1. ZnFeO(PO4) [Cc, no. 9]: r2SCAN+U and HSE06 elastic modulus c11 157 GPa, elastic modulus c12 88.7 GPa, elastic modulus c13 81.7 GPa, elastic modulus c22 319 GPa, elastic modulus c23 122 GPa, elastic modulus c33 169 GPa
2. Sr3Si2P4 [C2/c], at 300 K: r2SCAN+rVV10 phonon thermal conductivity 3.7 W/mK, isotopically pure lattice thermal conductivity 3.7 W/mK, phonon thermal conductivity for a grain size of 100 nm 2.2 W/mK, phonon thermal diffusivity 2.5 mm²/s, isochoric heat capacity per unit volume 1.48 MJ/(m³ K), anharmonic linewidth/frequency (heat-capacity-weighted, %) 1.2
3. alpha-AgSbS2 [C2/c]: r2SCAN low-frequency dielectric constant 14.8
4. NaNdO2 [I41/amd, no. 141]: r2SCAN (remark: without LO-TO splitting) ω_max(Γ) 391 1/cm